First-principles data

DD-RSH-CAM run on α-GeTe, substitutional Rh impurity at the Ge site (Rh_Ge) (remark: this charge state isn't settled) finished: nearest-neighbour Rh–Te distance, charge state +1 = 2.67 Å, displacement of Rh from the lattice site in charge state +1 = 0.28 Å, nearest-neighbour Rh–Te distance, charge state 0 = 2.66 Å, displacement of Rh from the lattice site in charge state 0 = 0.19 Å, nearest-neighbour Rh–Ge distance, charge state -2 = 2.45 Å, displacement of Rh from the lattice site in charge state -2 = 2.73 Å